Computed values

## yttrium scandium nitride YScN₂ in C2/m
PET-OMat-S (machine-learned potential) results
lowest Γ-point phonon frequency excluding acoustic modes (imaginary reported as negative): 106.9 1/cm